Simulation summary

Compound  Symmetry  System  Method  Remark  Defect formation enthalpy ΔHf [eV]
La3Pd4Zn4  Immm, #71  neutral missing La atom, 4j site at (0.5, 0, 0.37), La-rich conditions  DFT-r2SCAN  -  2.92
ordered W0.5Mo0.5S2  P-6m2, #187  neutral missing W atom, W-rich limit  r2SCAN+rVV10  -  6.75
ZrIrSn  P-62c, #190  neutral missing Sn atom, Sn-rich limit  DFT-r2SCAN  -  2.75
SrNiN  Pnma, #62  neutral missing Sr atom, Sr-rich chemical potential, lattice site 4c, frac. coords. [0.01, 0.25, 0.01]  DFT-r2SCAN  -  3.26
purple plague (AuAl2)  Fm-3m, #225  neutral missing Au atom, Au-rich limit  DFT-r2SCAN  -  2.92
LaAlSi2  P-3m1, #164  neutral missing Si atom, 2d (1/3, 2/3, z) with z = 0.01, Si-rich chemical potentials  DFT-r2SCAN  -  0.57
LiBiF4  I41/a  neutral Li vacancy, Li-rich  DFT-r2SCAN  -  6.41
Cd2GeP4  Pnma, #62  neutral missing P atom, P-rich chemical potential, lattice site 4c, frac. coords. [0.1, 0.25, 0.96]  DFT-r2SCAN  -  1.87
L21 Pd2TiSn  -  neutral missing Pd atom, Pd-rich limit  DFT-r2SCAN  Another defect let the crystal relax to a form that is 5 meV per atom lower, so the crystal may be unstable, though in a metal so small a gain may come from the sampling of k-points  0.90
Zr2AlC MAX phase  P63/mmc, #194  neutral missing Al atom, Al-rich limit  DFT-r2SCAN  -  2.41
fcc calcium  Fm-3m, #225  neutral vacancy, Ca-rich limit  DFT-r2SCAN  -  1.29
CaFeIrSi2  I-4m2, #119  neutral missing Si atom, Si-rich limit  DFT-r2SCAN  -  2.77
cobalt(II) chromate  Cmcm, #63  neutral missing Cr atom, Cr-rich limit  r2SCAN+U  -  9.11
AgCuIn2S4  I-4  neutral S vacancy, S-rich  DFT-r2SCAN  -  2.01
Ta3Zn3N  Fd-3m, #227  neutral missing Zn atom, Zn-rich chemical potential, lattice site 16c, frac. coords. [0, 0, 0]  DFT-r2SCAN  -  1.75
BaSb2  P21/m, #11  neutral missing Ba atom, Ba-rich limit  r2SCAN+rVV10  -  3.58